According to optB88-vdW//r²SCAN+rVV10, the reaction O-[C3H9Si]* + ZrCp(NMe2)3 → O-Zr(C5H5)(NMe2)2* + [C3H9Si]NMe2 (ZrCp(NMe2)3 = (cyclopentadienyl)tris(dimethylamido)zirconium) at a full inhibitor layer of (dimethylamino)trimethylsilane (bound by SiMe3(NMe2) + H* → SiC3H9* + C2H7N; 2.5 per nm²) on a-HfO2 with an OH site density of 6.7 sites/nm² (1.19 nm² surface unit cell) (remark: not checked against measurements; a spectator ligand has slipped on or left its metal; one patch of a glass that a learned potential made) has a ΔE_rxn (separated reactants → adsorbed products) of 0.47 eV.